{"compound": "hexagonal BN", "system": "Ti_i migration, +2 charge state, unpaired electrons: 2", "method": "HSE06", "remark": "this method missed its lab check", "E_mig (within the (0 0 1) plane) [eV]": 0.95}
{"compound": "alpha-quartz GeO2", "space_group": "P3121, trigonal", "system": "vacant O site complexed with a vacant Ge site", "method": "r²SCAN", "remark": "the host may rearrange around v_Ge–v_O(0); v_Ge–v_O(0) may not be converged; v_Ge–v_O can rearrange into a lower defect", "E(+/0) - E_VBM [eV]": 1.26, "E(0/2−) - E_VBM [eV]": 2.83}
{"compound": "scheelite WCaO4", "system": "Gd incorporated on the Ca sublattice", "method": "r2SCAN with HSE06 band edges", "remark": "further charges may be stable", "zero-phonon energy for hole capture at a centre of charge 0 [eV]": 4.44, "reorganization energy for hole capture by the q = 0 defect [eV]": 0.95, "mean phonon energy ħω for hole capture at q = 0 [meV]": 84, "lower bound on the electron–phonon coupling strength (Huang–Rhys S) for hole capture at defect charge 0": 11.3, "classical hole capture barrier from the configuration coordinate diagram (initial charge 0) [eV]": 3.19, "emission peak energy for radiative hole capture in charge state 0 [eV]": 3.49}
{"compound": "wurtzite AlN", "system": "Mg incorporated on the Al sublattice complexed with Ca incorporated on the Al sublattice", "method": "HSE06", "total magnetisation (charge state -1) [Bohr magnetons]": 1, "total magnetisation (charge state -2) [Bohr magnetons]": 0}